ordered K0.5Na0.5NbO3 [R3]
functional: DD-r2SCANH with spin-orbit coupling
excess of the least direct gap over the band gap by DD-r2SCANH: 0.00 eV

In2Cs2O3 [Pnc2]
functional: DD-r2SCANH with spin-orbit coupling
excess of the least direct gap over the band gap by DD-r2SCANH: 0.00 eV

ordered ZnSn0.5Si0.5N2 [Pmn2_1]
functional: DD-r2SCANH with spin-orbit coupling
excess of the least direct gap over the band gap by DD-r2SCANH: 0.00 eV

NdNa3Cl6 [R3]
functional: DD-r2SCANH
remark: 4f levels left out
excess of the least direct gap over the band gap by DD-r2SCANH: 0.09 eV

RbAgH3 [I4/mmm]
functional: DD-r2SCANH with spin-orbit coupling
excess of the least direct gap over the band gap by DD-r2SCANH: 0.10 eV

InGe2P [Cm]
functional: DD-r2SCANH with spin-orbit coupling
excess of the least direct gap over the band gap by DD-r2SCANH: 0.03 eV

BeMg3S4 [P-43m]
functional: DD-r2SCANH
excess of the least direct gap over the band gap by DD-r2SCANH: 0.00 eV

ordered Sc0.5Al0.5N [Pna2_1]
functional: DD-r2SCANH
excess of the least direct gap over the band gap by DD-r2SCANH: 0.03 eV